Computed values

Sc5Al2 (R-3m) by r²SCAN -> ħω_p 2.06 eV, v$_{F}$,rms 2.02 ×10⁵ m/s, bulk resistivity × electron mean free path 25.1 ×10⁻¹⁶ Ω m², lowest Drude plasma frequency 1.71 eV, max. plasma freq. 2.22 eV, resistivity × MFP along the best axis 21.5 ×10⁻¹⁶ Ω m²
hafnium silver antimonide (Hf$_{10}$AgSb$_{5}$) (I422, no. 97) by r²SCAN -> ħω_p 2.44 eV, v$_{F}$,rms 3.17 ×10⁵ m/s, bulk resistivity × electron mean free path 28.9 ×10⁻¹⁶ Ω m², lowest Drude plasma frequency 1.59 eV, max. plasma freq. 3.57 eV, resistivity × MFP along the best axis 14.7 ×10⁻¹⁶ Ω m²
MgPd2Al (P4/mmm) by r²SCAN -> ħω_p 7.39 eV, v$_{F}$,rms 9.41 ×10⁵ m/s, bulk resistivity × electron mean free path 8.79 ×10⁻¹⁶ Ω m², lowest Drude plasma frequency 7.26 eV, max. plasma freq. 7.64 eV, resistivity × MFP along the best axis 8.56 ×10⁻¹⁶ Ω m²
Sr$_{2}$CaPd$_{6}$PtB$_{2}$ (R-3m, no. 166) by r²SCAN -> ħω_p 2.57 eV, v$_{F}$,rms 4.76 ×10⁵ m/s, bulk resistivity × electron mean free path 38.8 ×10⁻¹⁶ Ω m², lowest Drude plasma frequency 2.00 eV, max. plasma freq. 3.43 eV, resistivity × MFP along the best axis 23.8 ×10⁻¹⁶ Ω m²
Zr2AuAl (P4/mmm) by r²SCAN -> ħω_p 4.65 eV, v$_{F}$,rms 4.36 ×10⁵ m/s, bulk resistivity × electron mean free path 10.9 ×10⁻¹⁶ Ω m², lowest Drude plasma frequency 3.57 eV, max. plasma freq. 5.11 eV, resistivity × MFP along the best axis 8.64 ×10⁻¹⁶ Ω m²
Ni3P (P42/n) by r²SCAN -> ħω_p 2.44 eV, v$_{F}$,rms 2.04 ×10⁵ m/s, bulk resistivity × electron mean free path 18.0 ×10⁻¹⁶ Ω m², lowest Drude plasma frequency 1.96 eV, max. plasma freq. 3.18 eV, resistivity × MFP along the best axis 10.6 ×10⁻¹⁶ Ω m²
Y$_{4}$IrTeSe$_{2}$ (P2/m, no. 10) by r2SCAN+rVV10 -> ħω_p 2.28 eV, v$_{F}$,rms 3.35 ×10⁵ m/s, bulk resistivity × electron mean free path 33.4 ×10⁻¹⁶ Ω m², lowest Drude plasma frequency 1.26 eV, max. plasma freq. 2.84 eV, resistivity × MFP along the best axis 21.1 ×10⁻¹⁶ Ω m²
Sn3Sb (P4/mmm) by r2SCAN+rVV10 -> ħω_p 8.67 eV, v$_{F}$,rms 12.2 ×10⁵ m/s, bulk resistivity × electron mean free path 8.50 ×10⁻¹⁶ Ω m², lowest Drude plasma frequency 8.35 eV, max. plasma freq. 8.83 eV, resistivity × MFP along the best axis 8.09 ×10⁻¹⁶ Ω m²
lanthanum zinc telluride (La$_{5}$Zn$_{2}$Te) (I4/mcm, no. 140) by r²SCAN -> ħω_p 2.16 eV, v$_{F}$,rms 2.37 ×10⁵ m/s, bulk resistivity × electron mean free path 27.7 ×10⁻¹⁶ Ω m², lowest Drude plasma frequency 1.60 eV, max. plasma freq. 2.97 eV, resistivity × MFP along the best axis 16.2 ×10⁻¹⁶ Ω m²
palladium gallium arsenide (Pd$_{6}$GaAs) (P4/mmm, no. 123) by r²SCAN -> ħω_p 2.19 eV, v$_{F}$,rms 2.68 ×10⁵ m/s, bulk resistivity × electron mean free path 32.9 ×10⁻¹⁶ Ω m², lowest Drude plasma frequency 1.98 eV, max. plasma freq. 2.29 eV, resistivity × MFP along the best axis 30.4 ×10⁻¹⁶ Ω m²
strontium bismuth magnesium oxide (Sr$_{2}$BiMgO$_{6}$) (P2$_{1}$/c, no. 14) by r²SCAN -> ħω_p 1.10 eV, v$_{F}$,rms 1.01 ×10⁵ m/s, bulk resistivity × electron mean free path 46.4 ×10⁻¹⁶ Ω m², lowest Drude plasma frequency 0.81 eV, max. plasma freq. 1.37 eV, resistivity × MFP along the best axis 32.8 ×10⁻¹⁶ Ω m²
Ra4AsBr4 (C2/m) by r2SCAN+rVV10 -> ħω_p 1.95 eV, v$_{F}$,rms 3.96 ×10⁵ m/s, bulk resistivity × electron mean free path 55.1 ×10⁻¹⁶ Ω m², lowest Drude plasma frequency 1.21 eV, max. plasma freq. 2.48 eV, resistivity × MFP along the best axis 35.0 ×10⁻¹⁶ Ω m²
thallium rhodium neptunium selenide (TlRhNpSe$_{3}$) (Cmcm, no. 63) by r2SCAN+rVV10 -> ħω_p 2.08 eV, v$_{F}$,rms 2.91 ×10⁵ m/s, bulk resistivity × electron mean free path 36.9 ×10⁻¹⁶ Ω m², lowest Drude plasma frequency 1.31 eV, max. plasma freq. 3.08 eV, resistivity × MFP along the best axis 18.6 ×10⁻¹⁶ Ω m²
intermetallic Sc$_{3}$NiIn$_{5}$ (P-62m, no. 189) by r²SCAN -> ħω_p 2.53 eV, v$_{F}$,rms 3.81 ×10⁵ m/s, bulk resistivity × electron mean free path 31.4 ×10⁻¹⁶ Ω m², lowest Drude plasma frequency 2.21 eV, max. plasma freq. 2.67 eV, resistivity × MFP along the best axis 29.3 ×10⁻¹⁶ Ω m²
intermetallic Sc$_{2}$NiRhAl$_{4}$ (Amm2, no. 38) by r²SCAN -> ħω_p 3.90 eV, v$_{F}$,rms 4.02 ×10⁵ m/s, bulk resistivity × electron mean free path 14.2 ×10⁻¹⁶ Ω m², lowest Drude plasma frequency 3.10 eV, max. plasma freq. 4.60 eV, resistivity × MFP along the best axis 11.0 ×10⁻¹⁶ Ω m²
ordered Zr$_{0.25}$Ti$_{0.75}$Zn (P4/mmm, no. 123) by r²SCAN -> ħω_p 1.42 eV, v$_{F}$,rms 2.61 ×10⁵ m/s, bulk resistivity × electron mean free path 67.4 ×10⁻¹⁶ Ω m², lowest Drude plasma frequency 1.41 eV, max. plasma freq. 1.42 eV, resistivity × MFP along the best axis 63.7 ×10⁻¹⁶ Ω m²
niobium nickel silicide (NbNi$_{12}$Si$_{3}$) (P4/mmm, no. 123) by r²SCAN -> ħω_p 2.12 eV, v$_{F}$,rms 2.95 ×10⁵ m/s, bulk resistivity × electron mean free path 32.7 ×10⁻¹⁶ Ω m², lowest Drude plasma frequency 1.12 eV, max. plasma freq. 2.48 eV, resistivity × MFP along the best axis 23.9 ×10⁻¹⁶ Ω m²
lanthanum zinc silicide (La$_{12}$ZnSi$_{5}$) (Immm, no. 71) by r²SCAN -> ħω_p 1.69 eV, v$_{F}$,rms 1.84 ×10⁵ m/s, bulk resistivity × electron mean free path 35.3 ×10⁻¹⁶ Ω m², lowest Drude plasma frequency 1.42 eV, max. plasma freq. 1.82 eV, resistivity × MFP along the best axis 30.2 ×10⁻¹⁶ Ω m²
calcium nickel iridium silicide (CaNiIrSi$_{2}$) (I-4m2, no. 119) by r²SCAN -> ħω_p 3.98 eV, v$_{F}$,rms 4.90 ×10⁵ m/s, bulk resistivity × electron mean free path 16.5 ×10⁻¹⁶ Ω m², lowest Drude plasma frequency 3.91 eV, max. plasma freq. 4.11 eV, resistivity × MFP along the best axis 16.1 ×10⁻¹⁶ Ω m²
tungsten aluminum germanide (W$_{2}$Al$_{3}$Ge) (P1, no. 1) by r²SCAN -> ħω_p 2.45 eV, v$_{F}$,rms 4.04 ×10⁵ m/s, bulk resistivity × electron mean free path 35.9 ×10⁻¹⁶ Ω m², lowest Drude plasma frequency 2.31 eV, max. plasma freq. 2.70 eV, resistivity × MFP along the best axis 28.4 ×10⁻¹⁶ Ω m²
intermetallic Li$_{3}$CaZn$_{8}$ (P3m1, no. 156) by r²SCAN -> ħω_p 4.16 eV, v$_{F}$,rms 5.80 ×10⁵ m/s, bulk resistivity × electron mean free path 18.9 ×10⁻¹⁶ Ω m², lowest Drude plasma frequency 4.09 eV, max. plasma freq. 4.31 eV, resistivity × MFP along the best axis 17.8 ×10⁻¹⁶ Ω m²
intermetallic Zr$_{2}$Fe$_{3}$Ni (P6$_{3}$/mmc, no. 194) by r²SCAN -> ħω_p 1.50 eV, v$_{F}$,rms 1.56 ×10⁵ m/s, bulk resistivity × electron mean free path 41.8 ×10⁻¹⁶ Ω m², lowest Drude plasma frequency 1.37 eV, max. plasma freq. 1.74 eV, resistivity × MFP along the best axis 34.0 ×10⁻¹⁶ Ω m²
Hf4AuAlC2 (P-6m2) by r²SCAN -> ħω_p 4.07 eV, v$_{F}$,rms 4.14 ×10⁵ m/s, bulk resistivity × electron mean free path 13.6 ×10⁻¹⁶ Ω m², lowest Drude plasma frequency 2.55 eV, max. plasma freq. 4.65 eV, resistivity × MFP along the best axis 10.6 ×10⁻¹⁶ Ω m²
Zr2RhZn (P4/mmm) by r²SCAN -> ħω_p 4.41 eV, v$_{F}$,rms 4.61 ×10⁵ m/s, bulk resistivity × electron mean free path 12.1 ×10⁻¹⁶ Ω m², lowest Drude plasma frequency 4.15 eV, max. plasma freq. 4.54 eV, resistivity × MFP along the best axis 12.0 ×10⁻¹⁶ Ω m²